{"compound": "W_Ir at the Σ3 (112)[11̄0] STGB in CsCl-type IrAl", "system": "solute concentration at the boundary of 1 atom/0.88 nm²", "method": "PBEsol", "remark": "not checked against measurements", "segregation energy from a substitutional site in bulk IrAl (negative if bound) (most stable site) [eV]": -0.26}